Crystal, Space group, Case, Functional, Remark, Surface energy [J m⁻²]
(0 0 1)-oriented rock-salt neptunium nitride surface, -, 4.8 Å film, r2SCAN, doubtful: it includes the strain energy of another functional's geometry, 1.0
(1 1 0)-oriented Pt3Zr2Si4 surface, #64, 10.1 Å film, r2SCAN+SOC, doubtful: it includes the strain energy of another functional's geometry, 1.4
(1 0 0)-oriented NiRuHfSi2 surface, #119, 5.7 Å film, PBEsol, -, 2.5
(1 1 0)-oriented CoZr4 surface, #72, 10.9 Å film, r2SCAN, -, 1.3
(11-20)-oriented Ga3NPSb surface, #156, 5.6 Å film, r2SCAN, -, 0.4
Y5Sc4In4, I4/m, "(101) surface, 8.8 Å film", PBEsol, -, 1.3
(1 0 0)-oriented Zr3MgN4 surface, #139, 11.3 Å film, r2SCAN+D3(BJ), -, 1.9
(11-20)-oriented BiInSc4N2 surface, #187, 4.9 Å film, r2SCAN+SOC, doubtful: it includes the strain energy of another functional's geometry, 1.3
MgCd2O3, Cmc21, "(100) surface, 5.3 Å film", HSE06, -, 0.9
AgAl, Fd-3m, "(001) surface, 4.0 Å film", LDA, -, 1.3
LaNi9In2, P4/mbm, "(100) surface, 12.3 Å film", SevenNet-0 (machine-learned potential), -, 1.5
(0 1 0)-oriented PdPtTe2Se2 surface, #7, 6.5 Å film, HISS+SOC, doubtful: it includes the strain energy of another functional's geometry, -0.1